Calculated properties

aqueous etch step in which water breaks the Si-H bond of SiGe (modeled as the cluster SiH(GeH₃)(OH)-H), microsolvated by 3 additional waters, in pure water, associative channel / ωB97M-V/C-PCM//B3LYP-D4 (remark: this method missed its lab check) / relative Gibbs energy of the pre-reactive complex (25 °C, separated reactants as zero) 18.8 kJ mol⁻¹ / ΔG_TS1 vs. isolated reactants (Si–O bond making plus 2 H transfers, T = 25 °C) 92.8 kJ mol⁻¹ / free energy of the adduct intermediate relative to the isolated reactants at 25 °C 88.3 kJ mol⁻¹ / G_rel of the second TS (Si–H bond rupture with H transfer, 25 °C, zero at the isolated reactants) 108.2 kJ mol⁻¹ / ΔGPC relative to isolated reactants (T = 25 °C) -68.5 kJ mol⁻¹
H₂_i molecule in a-In-Ga-Zn-O at an In:Ga:Zn atomic ratio of 1:4:1, averaged over sites lining the voids / HISS + transition-state theory with r²SCAN prefactors (remark: a learned potential made the glass; not checked against measurements) / log10 rate of the lowest-barrier H₂ diffusion hop, in s⁻¹, charge state 0, T = 100 °C -2.9 / log10 rate of the lowest-barrier H₂ diffusion hop, in s⁻¹, charge state 0, T = 250 °C 1.5
amorphous In-Zn mixed oxide with a molar In-to-Zn ratio of 1:5, O atom (bonded to 4 Zn; 3.77 Å from the defect) at interstitial H (charge +1; as a hydroxyl; nearest metals Zn at 2.4 Å, Zn at 2.5 Å, Zn at 2.5 Å, Zn at 2.6 Å and In at 2.7 Å) / LAK on r²SCAN geometries (remark: such values missed their lab check; a learned potential made the glass) / nuclear quadrupole coupling constant C_Q of ¹⁷O 1.21 MHz
gaseous Cr(acac)3, name: tris(acetylacetonato)chromium / G0W0@ωB97X-D3(BJ)//ωB97X-D3(BJ) (remark: not checked against measurements) / ionisation energy of occupied level 1, counted from the highest, degenerate levels grouped 8.1 eV / ionisation energy of occupied level 2, counted from the highest, degenerate levels grouped 8.4 eV / ionisation energy of occupied level 3, counted from the highest, degenerate levels grouped 9.1 eV / ionisation energy of occupied level 4, counted from the highest, degenerate levels grouped 9.4 eV / ionisation energy of occupied level 5, counted from the highest, degenerate levels grouped 9.5 eV / ionisation energy of occupied level 6, counted from the highest, degenerate levels grouped 9.9 eV
anatase titanium(IV) oxide [I4₁/amd], Ti-site vanadium, total magnetic moment 0 μB for q = +1 and 1 μB for q = 0 / r²SCAN + one-dimensional multiphonon theory with HSE06 coupling (remark: the carrier changes its orbital on the way; the host also self-traps holes; such values missed their lab check badly, and real capture can be far faster) / direct multiphonon hole capture cross-section at 300 K, charge state 0 3.1e-20 cm²
the reaction Ru(acac)2(CO)2* + O* → Ru(CH3C(O)CHC(CH2)O)(acac)(CO)2* + OH* on Ru(10-15), acac: acetylacetonate / rev-vdW-DF2 (remark: a lower path, on which other bonds change too, may exist; the barrier may be far too high, as the path may not begin at the reactant's lowest pose) / ZPE correction to the forward barrier -0.22 eV
gas-phase oxidative addition Ir(EtCp)(CO) + NH3 → IrH(EtCp)(NH2)(CO) / PBE0-D3(BJ) on a saddle from the learned potential OrbMol-v2 (remark: not checked against measurements; DFT didn't confirm this saddle; strong spin-orbit coupling is left out) / triplet-path TS energy relative to the isolated reactants (electronic, no ZPE) 147.7 kJ mol⁻¹
gaseous SeCl(OEt), name: chloro(ethoxo)selenium / binary-encounter-Bethe (BEB) theory on G0W0 levels//ωB97X-D3(BJ) (remark: not checked against measurements) / electron-impact ionisation rate coefficient for Maxwellian electrons at kT = 2 eV 4.3e-16 m³/s / electron-impact ionisation rate coefficient for Maxwellian electrons at kT = 3 eV 3.3e-15 m³/s / electron-impact ionisation rate coefficient for Maxwellian electrons at kT = 5 eV 2.1e-14 m³/s / electron-impact ionisation rate coefficient for Maxwellian electrons at kT = 10 eV 1.1e-13 m³/s